DFT results

When YRhZn4 [F-43m] is calculated with MACE-MPA-0 (machine-learned potential) (remark: without LO-TO splitting), the ω_max(Γ) is 271 cm^-1. When In2GaAlSe4 [I-4] is calculated with B1WC, the computed minimum direct band gap is 2.432 eV. When Ag2FeGeSe4 [Pmn21] is calculated with optB88-vdW (remark: not the ground state), the net magnetic moment μ is 0.49 μB per atom. When C11H15CuCl2N2O2 [P1] is calculated with DD-PBE0, the computed minimum direct band gap is 2.589 eV.